Simulation summary

H-terminated Ge(111) (one H per surface Ge atom), etch step (*Ge)SiBr3 + HCl(g) → *GeH + SiBr3Cl(g) (HCl breaking the last Si-Ge back bond), periodic slab with a lateral area of 1.25 nm² by HSE06-D3(BJ)//r2SCAN+rVV10 (remark: not checked against measurements) => reactant adsorption energy (negative if bound) -0.26 eV, energy of the separated products relative to the separated reactants 0.14 eV, energy of the adsorbed products relative to the separated reactants -0.36 eV, desorption energy of the gas-phase product 0.50 eV
adsorbate-free rutile SnO2(110), etch step *SnF + HF(g) → *SnF-F + H (on 1 O) (HF splitting its H-F bond; once the site has reacted with 1 HF), periodic slab with a lateral area of 1.29 nm² by HSE06-D3(BJ)//r2SCAN+rVV10 (remark: not checked against measurements; sensitive to the slab's thickness) => reactant adsorption energy (negative if bound) -1.05 eV, E_rxn (product minus isolated reactants) -0.34 eV